r²SCAN run on IrSi (Pnma), Irᵢ, interstitial void site, not a split interstitial, lowest-energy configuration found (remark: the perfect crystal would probably distort at 0 K; the crystal distorts easily, so it may depend on the cell) finished: point-defect relaxation volume from a 96-site supercell calculation = 18.6 Å³, Bader charge on the interstitial Ir atom = -1.86 e
optB88-vdW//rev-vdW-DF2 run on conversion of adsorbed Al(CH₃)₂ and adsorbed TaCl₅ into adsorbed Al(CH₃)₂Cl and adsorbed TaCl₄ on Al-terminated Al₃Ta(110) (remark: the same calculation in rev-vdW-DF2 missed its lab check) finished: activation energy Ea (reference: reactants adsorbed separately) = 0.01 eV
LAK on r2SCAN geometries run on amorphous InGaZnO₄ with a low mass density of 5.53 g cm⁻³, O atom (bonded to 1 In, 1 Ga and 2 Zn; to 2 In, 1 Ga and 1 Zn without the defect; 3.43 Å from the defect) at an O vacancy (charge +2; the missing O was bonded to 1 In, 1 Ga and 1 Zn; nearest metals Ga at 2.0 Å, Zn at 2.1 Å, In at 2.3 Å, Ga at 2.6 Å and Ga at 3.3 Å) (remark: such values missed their lab check; a learned potential made the glass; includes a lasting rearrangement of the glass; the sign means little, as η is near 1) finished: nuclear quadrupole coupling constant C_Q of ¹⁷O = 2.49 MHz
binary-encounter-Bethe (BEB) theory on Hartree-Fock orbitals with an ωB97M-V threshold run on gaseous GaClBr, name: bromochlorogallium (remark: not checked against measurements) finished: σ_max (total electron-impact ionization) = 9.91 Å², electron energy at the ionization cross section maximum = 66 eV
LAK + Landauer transport run on Σ37 (610)[001] symmetric tilt grain boundary in fcc Ag (remark: the same calculation in r2SCAN missed its lab check) finished: resistance-area product = 0.0781 fΩ m², mean electron reflectivity = 6.31 %, Landauer conductance per unit cross-sectional area = 0.8088 ×10¹⁵ S/m²
LDA on PBEsol geometries run on VSi2 (P6222), randomly placed Si atoms on V sites, 5.8 per 100 lattice sites, or 17% of the V sites finished: N(EF) = 0.46 states/(eV atom)
transition-state theory on r2SCAN+rVV10 run on hydrogenated amorphous silicon carbide (a-SiC:H, 42 at.% H, Si₄₀C₄₄H₆₀ cell), one HCl molecule, bottleneck of one cell, d(center–nearest atom) = 1.82 Å in the unperturbed host, guest–host d_min = 1.23 Å for H···H (remark: not checked against measurements; the glass is a bond-switching model; for the intact gas, which may also react with the glass; a lower path may be missing; uncertain by an order of magnitude or more; a real film may be far more permeable) finished: common logarithm of that cell's permeation coefficient in mol/(m s Pa) for a dilute gas at 25 °C = -35.8, common logarithm of that cell's permeation coefficient in mol/(m s Pa) for a dilute gas at 200 °C = -28.4, common logarithm of that cell's permeation coefficient in mol/(m s Pa) for a dilute gas at 400 °C = -24.6
B3LYP-D4/C-PCM run on Si(CH₃)₂(OH)–OSiH₃ in aqueous solution, unreacted, with the bond to be attacked shown as a dash finished: silicon–oxygen separation along the bond to the leaving group = 1.656 angstrom
LAK + defect scattering theory run on MoSi2 (I4/mmm), Ta on Si's site (remark: not checked against measurements; only the initial slope, as a whole at.% may add far less; may not be converged with the cell's size) finished: isotropic average of the dilute-limit defect resistivity per at.% = 34.0 μΩ cm per at.%
ωB97X-D3(BJ) run on gaseous MoI2⁺, quartet, cation of: molybdenum diiodide finished: vibrational wavenumber in the harmonic approximation (mode 1 out of 3, lowest first) = 42 cm-1, vibrational wavenumber in the harmonic approximation (mode 2 out of 3, lowest first) = 256 cm-1, vibrational wavenumber in the harmonic approximation (mode 3 out of 3, lowest first) = 327 cm-1
r2SCAN with a full core hole run on amorphous indium gallium zinc oxide with an atomic ratio of In:Ga:Zn = 2:1:1, O atom (neighbours Ga at 1.82 Å (which has 4 O), In at 2.19 Å (6 O), In at 2.34 Å (6 O), In at 2.35 Å (5 O)), quenched, defect-free, sample ID 4, 1 eV broadening applied, energy calibrant: measured ZnO peak (remark: not checked against measurements; a learned potential made the glass) finished: absolute height of the 1st of 2 peaks in the oxygen K-edge absorption spectrum = 1.01 Mb, absolute height of the 2nd of 2 peaks in the oxygen K-edge absorption spectrum = 0.71 Mb
HSE06 ΔSCF run on nitrided SiO2 on 4H-SiC(11-20), Si atom (bonded to 4 C at 1.88 to 1.90 Å; 6.8 Å into the 4H-SiC from the interface) in a stack (remark: atoms' shifts narrowly missed their lab check; one small model of the interface; the frozen core made Si's shifts 12% too large in test molecules) finished: Si 2p core-electron binding energy shift (ΔCEBE), with the 4H-SiC interior average set to zero = -0.01 eV
rev-vdW-DF2 run on solid Al2Br6, molecular crystal, space group P21/c, 2 formula units per primitive cell finished: density ρ = 3.414 g/cm^3, unique-axis cell parameter = 6.920 angstrom, Γ-point frequency of the lowest optical branch = 28 cm-1
r2SCAN+rVV10 run on reconstruction of the clean β-phase Ga₂O₃ (010) face, decorated with 7.3 hydrogen adatoms per nm², A = 1.37 nm² per surface cell (remark: a rebuilt layer, which a real surface needn't reach) finished: mean net atomic charge (Bader) before modification, surface O that gains 1 added H neighbours = -1.23 e, mean Bader charge of surface O bonded to 1 added H, after modification = -1.27 e, initial mean bond distance to back-bonded Ga neighbours, intact bonds, for surface O that takes up 1 added H = 1.863 angstrom, mean d(O–Ga) of intact back bonds, post-modification, surface O with 1 added H = 1.933 angstrom
scalar-relativistic CCSD(T) run on Cs + Au system (two neutral atoms in free space), lowest electronic state found, unrestricted calculation (remark: unlike r2SCAN's) finished: number of excess majority-spin electrons at a distance of 0.5 Å = 0.00
HSE06 on r2SCAN+rVV10 geometries run on C replacing N at the 180° (101̄0) DW in wurtzite-phase AlN, IDB*-type zigzag wall, +4% biaxial c-plane strain, defect charge -1, wall area per defect 94 Å² (remark: not checked against measurements; uncorrected for its images' field, which can attract the wall) finished: defect-to-DW binding energy (positive means attraction) = 0.044 eV, unsigned energy difference of the defect between the two domains = 0.000 eV